Simulation summary

When URh3B [Pm-3m, cubic] is calculated with DFT-r2SCAN, the bare conduction-electron plasma energy Ep is 2.79 eV, the lowest plasmon energy is 13.54 eV, the total solar absorptance of an opaque surface is 48 %, the luminous transmittance of a 10 nm thick film is 22 % and the ⟨ε2^inter⟩ (800–2500 nm) is 18.

We ran r²SCAN+rVV10 on BaCa3Pt [I4mm, tetragonal] and found that its bare conduction-electron plasma energy Ep is 1.40 eV, its lowest plasmon energy is 4.82 eV, its energy width of the transparent range above the plasmon is 0.00 eV, its Q_LSP (−ε′/ε″) at 633 nm is 0.90, its total solar absorptance of an opaque surface is 40 % and its luminous transmittance of a 10 nm thick film is 50 %.

We ran DFT-r2SCAN on ScRuPtIn [F-43m, cubic] and found that its bare conduction-electron plasma energy Ep is 2.79 eV, its lowest plasmon energy is 13.29 eV, its total solar absorptance of an opaque surface is 46 %, its luminous transmittance of a 10 nm thick film is 30 % and its ⟨ε2^inter⟩ (800–2500 nm) is 40.

We ran DFT-r2SCAN on Mn2Pd4AlSn [R-3m, rhombohedral] and found that its bare conduction-electron plasma energy Ep is 5.86 eV, its smallest eigenvalue of the unscreened plasma frequency tensor is 5.51 eV, its lowest plasmon energy is 13.43 eV, its Q_LSP (−ε′/ε″) at 633 nm is 0.69, its total solar absorptance of an opaque surface is 35 % and its luminous transmittance of a 10 nm thick film is 49 %.

We ran DFT-r2SCAN on HfZrBi [P4/nmm, tetragonal] and found that its bare conduction-electron plasma energy Ep is 3.96 eV, its smallest eigenvalue of the unscreened plasma frequency tensor is 2.40 eV, its lowest plasmon energy is 17.18 eV, its total solar absorptance of an opaque surface is 46 %, its luminous transmittance of a 10 nm thick film is 24 % and its width of the hyperbolic frequency range is 0.00 eV.

When La2Pd2Cu [Immm, orthorhombic] is calculated with DFT-r2SCAN, the bare conduction-electron plasma energy Ep is 3.83 eV, the smallest eigenvalue of the unscreened plasma frequency tensor is 3.31 eV, the lowest plasmon energy is 6.29 eV, the Q_LSP (−ε′/ε″) at 633 nm is 0.26, the total solar absorptance of an opaque surface is 44 % and the luminous transmittance of a 10 nm thick film is 34 %.

When Sr2NiPdGa4 [Amm2, orthorhombic] is calculated with DFT-r2SCAN, the bare conduction-electron plasma energy Ep is 3.97 eV, the smallest eigenvalue of the unscreened plasma frequency tensor is 3.56 eV, the lowest plasmon energy is 12.54 eV, the Q_LSP (−ε′/ε″) at 633 nm is 0.56, the total solar absorptance of an opaque surface is 40 % and the luminous transmittance of a 10 nm thick film is 42 %.

When Mg5Pd6Sn [Cmmm, orthorhombic] is calculated with DFT-r2SCAN, the bare conduction-electron plasma energy Ep is 6.27 eV, the smallest eigenvalue of the unscreened plasma frequency tensor is 5.47 eV, the lowest plasmon energy is 12.16 eV, the Q_LSP (−ε′/ε″) at 633 nm is 1.4, the total solar absorptance of an opaque surface is 27 % and the luminous transmittance of a 10 nm thick film is 50 %.